Computed values

According to PET-OMat-S (machine-learned potential), the (11-20) surface plane of niobium monosulfide (space group P-6m2) (8.2 Å thin film) has a surface energy per unit area of 1.06 J/m^2.